Calculated properties

With r²SCAN, we obtain for cubic Mg7 Ti1 [Fm-3m] an elastic constant C11 of 55.0 GPa, an elastic constant C12 of 39.0 GPa and an elastic constant C44 of 43.1 GPa. With r2SCAN+rVV10, we obtain for monoclinic CsC6HO4Cl2·2H2O [P21/c] an elastic constant C46 of -1.8 GPa.